Calculated properties

With DFT (LDA), we obtain for MgAu2Al (P4/mmm) a density of electronic states g(E) within roughly 0.2 eV on either side of the Fermi level of 0.262 states/eV per atom and an avg. Fermi velocity vF of 11.20 10⁵ m/s.
Calculations on Ba2CuO3 (Immm) (uniaxial strain ∥ [001]: +1%, transverse dimensions constant) with DFT (LDA) yield a density of electronic states g(E) within roughly 0.2 eV on either side of the Fermi level of 0.121 states/eV per atom.
With DFT-PBEsol, we obtain for ruthenium monosilicide (Pnma) a density of electronic states g(E) within roughly 0.2 eV on either side of the Fermi level of 0.661 states/eV per atom, an isotropic shear modulus μ (Hill approximation) of 112.1 GPa, a Young's modulus (Voigt–Reuss–Hill average) of 291.2 GPa, a Poisson's ratio (Voigt–Reuss–Hill average) of 0.299, a vL (polycrystal) of 6.962 km/s and a transverse sound velocity vt of the polycrystalline aggregate of 3.727 km/s.
Calculations on SrNi2Si2N (I4/mmm) with r²SCAN-L yield a density of electronic states g(E) within roughly 0.2 eV on either side of the Fermi level of 0.344 states/eV per atom.
With DFT-r2SCAN, we obtain for HfNb2Al (P4/mmm) a density of electronic states g(E) within roughly 0.2 eV on either side of the Fermi level of 0.912 states/eV per atom, an avg. Fermi velocity vF of 3.159 10⁵ m/s, a direction-averaged Drude plasma frequency of 4.020 eV, a basal-plane Drude plasma energy ħω_p of 3.860 eV, a Drude ħω_p (c-axis component) of 4.322 eV and a ρ × λ (directional average) of 11.37 10⁻¹⁶ Ω m².
Calculations on NbRh3Ge2 (P4/mmm) with DFT-r2SCAN yield a density of electronic states g(E) within roughly 0.2 eV on either side of the Fermi level of 0.805 states/eV per atom.
Calculations on Ni5Si (Cmmm) with MS-PBEl yield a density of electronic states g(E) within roughly 0.2 eV on either side of the Fermi level of 0.753 states/eV per atom, a DOS spin polarization near EF of -48.73 % and a largest atomic spin magnetic moment of 0.438 Bohr magnetons.
Calculations on LaPt2ZnSi2 (P-3m1) with DFT-HSE06 yield a density of electronic states g(E) within roughly 0.2 eV on either side of the Fermi level of 0.360 states/eV per atom.
With BEEF-vdW, we obtain for LaRuSi (P4/nmm) a density of electronic states g(E) within roughly 0.2 eV on either side of the Fermi level of 0.751 states/eV per atom.
With OFR2, we obtain for TiTa3Nb2C3 (P3m1) a density of electronic states g(E) within roughly 0.2 eV on either side of the Fermi level of 0.481 states/eV per atom.
Calculations on CdY2Ag (P4/mmm) (under biaxial strain of +1.2% in the (001) plane) with DFT-HSE06 yield a density of electronic states g(E) within roughly 0.2 eV on either side of the Fermi level of 0.571 states/eV per atom, an avg. Fermi velocity vF of 5.388 10⁵ m/s, an E(ε) − E(0) of 2.459 meV atom⁻¹ and an average in-plane normal stress (+ tensile, − compressive) of 1.402 GPa.
Calculations on PdAlO2 (P63/mmc) (constrained to the PdGaO2 lattice) with DFT-PBEsol yield a density of electronic states g(E) within roughly 0.2 eV on either side of the Fermi level of 0.139 states/eV per atom.
With AM05, we obtain for MoPdNi2Ge2 (P4mm) (uniaxial strain ∥ [001]: -1.5%, transverse dimensions constant) a density of electronic states g(E) within roughly 0.2 eV on either side of the Fermi level of 0.834 states/eV per atom.
Calculations on Sc3Al4Ge2 (P-62m) with DFT-PBEsol yield a density of electronic states g(E) within roughly 0.2 eV on either side of the Fermi level of 0.498 states/eV per atom, an isotropic shear modulus μ (Hill approximation) of 53.24 GPa, a Young's modulus (Voigt–Reuss–Hill average) of 133.8 GPa, an elastic stiffness coefficient c11 of 159.5 GPa, an elastic stiffness coefficient c12 of 56.14 GPa and an elastic stiffness coefficient c13 of 64.38 GPa.
Calculations on Ni4TiGe3 (Im-3m) with DFT-HSE06 yield a density of electronic states g(E) within roughly 0.2 eV on either side of the Fermi level of 0.501 states/eV per atom.
Calculations on ε-tricobalt nitride with DFT (LDA) yield a density of electronic states g(E) within roughly 0.2 eV on either side of the Fermi level of 1.290 states/eV per atom, a DOS spin polarization near EF of -32.80 % and a largest atomic spin magnetic moment of 0.663 Bohr magnetons.
With DFT (LDA), we obtain for Zr2TiRh3 (P4/mmm) a density of electronic states g(E) within roughly 0.2 eV on either side of the Fermi level of 0.941 states/eV per atom.
Calculations on LaRu2SiAs (I4mm) with WC yield a density of electronic states g(E) within roughly 0.2 eV on either side of the Fermi level of 0.456 states/eV per atom.
Calculations on TaNi (P4/nmm) with MS-PBEl yield a density of electronic states g(E) within roughly 0.2 eV on either side of the Fermi level of 0.543 states/eV per atom and an avg. Fermi velocity vF of 4.524 10⁵ m/s.
With DFT-r2SCAN, we obtain for HfCr2N (P4/nmm) a density of electronic states g(E) within roughly 0.2 eV on either side of the Fermi level of 0.482 states/eV per atom.
With rev-vdW-DF2, we obtain for Cu3Au-type TiIr3 a density of electronic states g(E) within roughly 0.2 eV on either side of the Fermi level of 0.679 states/eV per atom and an avg. Fermi velocity vF of 4.886 10⁵ m/s.
With LAK, we obtain for BaRh2GaAs (I4mm) (under biaxial strain of -0.5% in the (100) plane) a density of electronic states g(E) within roughly 0.2 eV on either side of the Fermi level of 0.257 states/eV per atom.
Calculations on LaAg2Ga2 (I4/mmm) with SOGGA yield a density of electronic states g(E) within roughly 0.2 eV on either side of the Fermi level of 0.557 states/eV per atom.
With DFT-HSE06, we obtain for Ru3Si (Fm-3m) a density of electronic states g(E) within roughly 0.2 eV on either side of the Fermi level of 0.389 states/eV per atom, a DOS spin polarization near EF of 76.19 % and a largest atomic spin magnetic moment of 2.175 Bohr magnetons.